Simulation summary

At the ωB97X-D3(BJ) level, the gas-phase ligand exchange Nb(CH3)3Cl2 + SiH3N(CH3)2 → Nb(N(CH3)2)(CH3)3Cl + SiH3Cl shows a length of the first reactant's niobium–chlorine bond undergoing reaction of 2.32 angstrom, a MBO(Nb–Cl) for the reacting bond in the first reactant of 1.15, a Hirshfeld charge q_Nb in reactant 1 of 0.79 e, an internuclear distance of the reacting Si–N bond in the second reactant of 1.72 angstrom, a Mayer bond order in reactant 2 of the Si–N bond involved in the reaction of 1.11 and a Hirshfeld partial charge on the Si atom of the second reactant of 0.34 e.